Task: estimate the r2SCAN+rVV10 on r2SCAN geometries result for one impact of a neutral 50 eV Ar atom on HfO2(-111) (monoclinic, fluorinated, 18.3 F/nm²) (incident at 75° from the normal, on a line that passes 1.62 Å from F 0.6 Å above the top and 1.93 Å from F 1.8 Å above the top, slab at 0 K, at the moment of the greatest force on the projectile) (remark: not checked against measurements; one trajectory, not a mean).
Answer: PE vs. resting slab + distant projectile 7.86 eV

Q: What does RPBE on r2SCAN geometries give for one impact of a neutral 50 eV Ar atom on Si3N4 (amorphous, rearranged, with NH2 and NH) (incident along the surface normal, on a trajectory passing 1.32 Å from the N atom 3.1 Å below the top and 1.86 Å from the N atom 2.8 Å below the top, substrate at 0 K, at the moment of maximum force on the projectile) (remark: not checked against measurements; one trajectory, not a mean; a learned potential made the glass)?
A: The PE vs. resting slab + distant projectile is 26.37 eV.

Q: What does r2SCAN give for one impact of a neutral 25 eV Xe atom on monolayer of WSe2 (incident along the normal, on a line that passes 0.51 Å from Se at the top and 1.48 Å from W 1.7 Å below the top, slab at 0 K, at the moment of the greatest force on the projectile) (remark: not checked against measurements; one trajectory, not a mean)?
A: The PE vs. resting slab + distant projectile is 11.11 eV.

Task: estimate the r2SCAN+rVV10 on r2SCAN geometries result for one impact of a neutral 25 eV He atom on W(100) without adsorbates (incidence along the surface normal, lateral distance 1.16 Å to one W at the top and 1.63 Å to another W at the top, slab temperature 0 K, at peak projectile force) (remark: not checked against measurements; one trajectory, not a mean).
Answer: PE vs. resting slab + distant projectile 22.15 eV

Task: estimate the RPBE on r2SCAN geometries result for one impact of a neutral 5 eV Cl atom on F/Si(100)-(2×1) (two F per dimer, one on each atom) (at the instant of maximum force on the projectile, normal incidence onto a 0 K slab, aimed 0.1 Å from the highest Si, flight line 0.59 Å from F (1.5 Å above the top) and 0.10 Å from Si (at the top)) (remark: not checked against measurements; one trajectory, not a mean).
Answer: PE vs. resting slab + distant projectile 1.99 eV

Q: What does r2SCAN+rVV10 on r2SCAN geometries give for one impact of a neutral 25 eV F atom on bare TiN(100) (incident along the normal, on a line that passes 1.08 Å from N at the top and 1.12 Å from Ti 0.2 Å below the top, slab at 0 K, at the moment of the greatest force on the projectile) (remark: not checked against measurements; one trajectory, not a mean)?
A: The PE vs. resting slab + distant projectile is 10.95 eV.

Q: What does r2SCAN+rVV10 on r2SCAN geometries give for one impact of a neutral 25 eV Ar atom on α-cristobalite SiO2(101) slab bearing 4.9 fluorine atoms per square nanometer (straight down the normal, aimed 0.67 Å off the F atom sitting 0.9 Å above the top and 1.21 Å off the Si atom sitting 0.6 Å below the top, slab at 0 K, at the point of strongest force on the projectile) (remark: not checked against measurements; one trajectory, not a mean)?
A: The PE vs. resting slab + distant projectile is 8.86 eV.

Q: What does r2SCAN give for one impact of a neutral 50 eV Ar atom on clean Si0.5Ge0.5(100) with the p(2×2) buckled-dimer reconstruction (0 K slab, normal-incidence trajectory whose line lies 0.80 Å from one Ge at the top and 1.81 Å from another Ge 1.5 Å under the top, taken at the projectile's force maximum) (remark: not checked against measurements; one trajectory, not a mean)?
A: The PE vs. resting slab + distant projectile is 21.71 eV.

Q: What does r2SCAN+rVV10 on r2SCAN geometries give for one impact of a neutral 50 eV Ar atom on Mo(110) without adsorbates (projectile launched 55° from the normal, aimed to miss one top-layer molybdenum atom by 1.26 Å and another by 1.00 Å, 0 K substrate, taken when the projectile feels the strongest force) (remark: not checked against measurements; one trajectory, not a mean)?
A: The PE vs. resting slab + distant projectile is 18.68 eV.

Q: What does r2SCAN give for one impact of a neutral 25 eV Ar atom on reconstructed a-Al2O3 surface with F (normal incidence, impact line 0.41 Å from an Al atom 1.6 Å below the top and 1.94 Å from an O atom 0.8 Å below the top, slab at 0 K, at peak force on the projectile) (remark: not checked against measurements; one trajectory, not a mean; a learned potential made the glass)?
A: The PE vs. resting slab + distant projectile is 13.69 eV.

Q: What does PBEsol on r2SCAN geometries give for one impact of a neutral 25 eV Ar atom on initially bare Cu(111) after adding 9.1 Cl per nm² (perpendicular incidence, aimed 0.1 Å off the highest Cu atom, path 1.83 Å from Cl (1.6 Å above the top) and 1.97 Å from Cl (1.6 Å above the top), substrate at 0 K, at maximum force on the projectile) (remark: not checked against measurements; one trajectory, not a mean)?
A: The PE vs. resting slab + distant projectile is 10.91 eV.

Q: What does PBEsol on r2SCAN geometries give for one impact of a neutral 5 eV Cl atom on monolayer of WS2 (incident along the normal, on a line that passes 0.49 Å from S at the top and 1.42 Å from W 1.6 Å below the top, slab at 0 K, at the moment of the greatest force on the projectile) (remark: not checked against measurements; one trajectory, not a mean)?
A: The PE vs. resting slab + distant projectile is 1.82 eV.

Task: estimate the PBEsol on r2SCAN geometries result for one impact of a neutral 25 eV Xe atom on GaN(0001) with 0.75 ML Cl (three per four top-layer Ga atoms) (straight down the normal, aimed 1.42 Å off the Cl atom sitting 1.8 Å above the top and 0.16 Å off the Ga atom sitting 0.1 Å below the top, slab at 0 K, at the point of strongest force on the projectile) (remark: not checked against measurements; one trajectory, not a mean).
Answer: PE vs. resting slab + distant projectile 9.83 eV

Task: estimate the r2SCAN+rVV10 on r2SCAN geometries result for one impact of a neutral 5 eV Cl atom on Ru(0001) without adsorbates (incident perpendicular to a 0 K slab, targeted 0.1 Å from the uppermost Ru atom, undeflected path passing 0.10 Å from a top Ru atom and 1.48 Å from one 2.0 Å below the top, at the instant of peak force on the projectile) (remark: not checked against measurements; one trajectory, not a mean).
Answer: PE vs. resting slab + distant projectile 2.95 eV